Calculated properties

Sc4NiZnGa2 (R-3m) by DFT-r2SCAN => interband ε2 (3 eV) 15, interband ε2 (5 eV) 8.2
Ca2Ir4ZnP3 (calcium iridium zinc phosphide) (P-4m2) by DFT-r2SCAN => interband ε2 (3 eV) 12, interband ε2 (5 eV) 7.9